* Y3Au3Ag3Al2Ga (Imm2): PET-OMat-S (machine-learned potential) enthalpy of formation -0.54 eV atom⁻¹
* Pb4CdSTe4 (R-3m): DFT (LDA) enthalpy of formation -0.41 eV atom⁻¹